Simulation summary

HSE gives ZnSc₂O₄(100) surface (Fd-3m) (top layer a half layer of Zn, then Sc₂O₄, from the bulk band edges) a CBM depth below vacuum of 1.7 eV.